1. amorphous Ga2O3, O atom (neighbours Ga at 1.84 Å (which has 4 O), Ga at 1.85 Å (4 O), Ga at 2.11 Å (6 O); 3.77 Å from the defect) at an O vacancy (charge +2; the missing O was bonded to 3 Ga; nearest metals Ga at 1.6 Å, Ga at 2.5 Å, Ga at 2.7 Å, Ga at 3.2 Å and Ga at 3.3 Å): LAK ΔSCF on r²SCAN geometries (remark: not checked against measurements; a learned potential made the glass; without the cell's charged background, about 0.2 eV higher per unit of positive charge) O 1s core-level binding energy shift relative to the O average in the defect-free film 0.08 eV
2. amorphous InGaZnO4 of low density (5.24 g/cm³), O atom (neighbours Zn at 2.01 Å (which has 4 O), In at 2.09 Å (5 O), In at 2.14 Å (6 O), Zn at 2.16 Å (3 O); 2.92 Å from the defect) at an O vacancy with one H 2.8 Å away (charge -1; as H on metal; the missing O was bonded to 2 Ga and 2 Zn; the metals nearest to the vacant site are Ga at 1.5 Å, Ga at 1.6 Å, Zn at 2.5 Å, Zn at 2.8 Å and Ga at 3.6 Å): HSE06 ΔSCF on r²SCAN geometries (remark: not checked against measurements; a learned potential made the glass; metals trap two of the electrons, and in HSE06 such forms are almost never as stable as charge +1; without the cell's charged background, about 0.2 eV higher per unit of positive charge) O 1s core-level binding energy shift relative to the O average in the defect-free film -0.55 eV